Computed values

At the r²SCAN+rVV10 level, YBiTe (space group P4/nmm) shows a total solar absorptance of a smooth, flat surface of 48 %, a plasmonic FOM (−Re ε/Im ε) at 633 nm of 0.00 and an optical reflectivity at a wavelength of 633 nm of 33 %.